DFT results

r²SCAN+rVV10 predicts that Cs$_{6}$OBr$_{4}$ (R-3c) has an effective mass of electrons in the (001) plane of 0.39 mₑ and an electron effective mass along the c axis of 0.41 mₑ.

r2SCAN meta-GGA predicts that NaLuS2 (R-3m) has an effective mass of electrons in the (001) plane of 0.46 mₑ and an electron effective mass along the c axis of 0.75 mₑ.